Simulation summary

With DFT (PBEsol), we obtain for rhombohedral AlZn2AgSc4 (10-10) (R-3m) (6.8 Å film) an electronic DOS in a window of about ±0.2 eV centered on the Fermi energy of 1.097 states/eV per atom.

Calculations on tetragonal CoRh2Cr (100) (I4/mmm) (3.7 Å film) with r2SCAN meta-GGA yield an electronic DOS in a window of about ±0.2 eV centered on the Fermi energy of 1.427 states/eV per atom, a spin polarization near EF of 0.74 % and a largest on-site spin moment of 3.552 μ_B.

With r2SCAN meta-GGA, we obtain for tetragonal RhMo4V5 (101) (P4/mmm) (8.9 Å film) an electronic DOS in a window of about ±0.2 eV centered on the Fermi energy of 0.886 states/eV per atom.

With r2SCAN meta-GGA, we obtain for rhombohedral Pd3Te2 (0001) (R32) (10.6 Å film) an electronic DOS in a window of about ±0.2 eV centered on the Fermi energy of 0.700 states/eV per atom.

With vdW-DF-cx, we obtain for tetragonal Ru3NbGe2 (P4/mmm) an electronic DOS in a window of about ±0.2 eV centered on the Fermi energy of 0.568 states/eV per atom.

With DFT (PBEsol), we obtain for orthorhombic NiNbTa (010) (Fddd) (8.4 Å film) an electronic DOS in a window of about ±0.2 eV centered on the Fermi energy of 1.083 states/eV per atom.

Calculations on hexagonal AlNb4SiC2 (P-6m2) with HSE06 hybrid DFT yield an electronic DOS in a window of about ±0.2 eV centered on the Fermi energy of 0.258 states/eV per atom.

Calculations on tetragonal GaGe2Bi (110) (I-42d) (6.4 Å film) with WC (remark: doubtful) yield an electronic DOS in a window of about ±0.2 eV centered on the Fermi energy of 0.340 states/eV per atom.

With r2SCAN meta-GGA, we obtain for the (11-20) surface of CoAuIn (P3m1) (6.7 Å film) an electronic DOS in a window of about ±0.2 eV centered on the Fermi energy of 0.473 states/eV per atom, a spin polarization near EF of -44.06 % and a largest on-site spin moment of 1.934 μ_B.

Calculations on hexagonal Hf2CBi (11-20) (P63/mmc) (3.4 Å film) with r2SCAN meta-GGA yield an electronic DOS in a window of about ±0.2 eV centered on the Fermi energy of 0.332 states/eV per atom.

With MS-B86bl, we obtain for a two-dimensional structure of rhombohedral Ta2CSb2 (R-3m) (2 layers) an electronic DOS in a window of about ±0.2 eV centered on the Fermi energy of 0.402 states/eV per atom.

With DFT-LDA, we obtain for monoclinic Cr2FeSe4 (110) (C2/m) (13.6 Å film) an electronic DOS in a window of about ±0.2 eV centered on the Fermi energy of 0.868 states/eV per atom, a spin polarization near EF of -6.71 % and a largest on-site spin moment of 3.107 μ_B.

Calculations on monoclinic NbCs2Br2I4 (001) (C2/m) (13.1 Å film) with r2SCAN meta-GGA yield an electronic DOS in a window of about ±0.2 eV centered on the Fermi energy of 1.146 states/eV per atom.

Calculations on a (100)-cut slab of AlCu8 (about 8 Å thick ({110} on the underlying cubic axes), with Ag for the outermost Cu) with DFT (PBEsol) (remark: doubtful) yield an electronic DOS in a window of about ±0.2 eV centered on the Fermi energy of 0.298 states/eV per atom.

Calculations on the (11-20) surface of Ba2Pt (R-3m) (11.3 Å film) with DFT (PBEsol) yield an electronic DOS in a window of about ±0.2 eV centered on the Fermi energy of 0.672 states/eV per atom.

With optB88-vdW, we obtain for orthorhombic V5Ge (Cmmm) an electronic DOS in a window of about ±0.2 eV centered on the Fermi energy of 0.966 states/eV per atom.